Calculated properties

CuPd3Sr2As4 in P-4m2, no. 115
functional: r2SCAN meta-GGA
optical absorption per unit volume of a small spherical particle in water between 400 and 700 nm: 30 μm²/μm³
optical absorption per unit volume of a small spherical particle in water between 700 and 1350 nm: 5.7 μm²/μm³

Pd2Pt6Zn in P42/mnm
functional: r2SCAN meta-GGA
Vzz at the Pd nucleus: -0.70 ×10²¹ V/m²
Pd-site field-gradient asymmetry parameter: 0.30
Pd quadrupolar coupling constant CQ (absolute value): 11.2 MHz
highest NQR transition frequency for Pd: 3.31 MHz
Vzz at the Zn nucleus: -0.48 ×10²¹ V/m²
Zn-site field-gradient asymmetry parameter: 0.66

BaZnVF7 in P21/c
functional: r²SCAN+U
elastic constant C11: 89.2 GPa
elastic constant C12: 53.2 GPa
elastic constant C13: 46.9 GPa
elastic constant C22: 106 GPa
elastic constant C23: 45.0 GPa
elastic constant C33: 117 GPa

Np3PaLi3S8 in R-3m, no. 166
functional: r2SCAN meta-GGA
E_f: -1.89 eV per atom

KTP-type TlTiO5P
functional: r2SCAN meta-GGA
mean Tl Bader volume: 28.8 Å^3
mean Ti Bader volume: 7.0 Å^3
mean P Bader volume: 2.8 Å^3
mean O Bader volume: 14.5 Å^3

Na3LiNiRuO6 in C2
functional: HSE06 hybrid DFT
calculated minimum direct energy gap: 2.46 eV

Y3Pd7As4 in C2/m
functional: r2SCAN meta-GGA
density of states at the Fermi level: 0.52 per eV per atom

Au2AgGa in P4/mmm
functional: r2SCAN meta-GGA
number of electrons in occupied 5d states per Au atom: 9.7
occupied Au 5d band center relative to the Fermi level: -4.79 eV
number of electrons in occupied 4d states per Ag atom: 9.8
occupied Ag 4d band center relative to the Fermi level: -4.89 eV
number of electrons in occupied 4s states per Ga atom: 1.4
occupied Ga 4s band center relative to the Fermi level: -6.50 eV